Calculations on Pb on the Zn site in Zn4SeS3 (P-43m) (chemically ordered alloy) with r2SCAN yield a distance from the Pb atom to its nearest neighbour, S (charge +2) of 2.51 Å and a displacement of the Pb atom from the lattice site (charge +2) of 0.07 Å.